At the r2SCAN+U+rVV10 level, RbWOBr4 (C2/m) shows an electron effective mass along b of 0.91 m_e and an electron effective mass me* along the a direction of 7.5 m_e.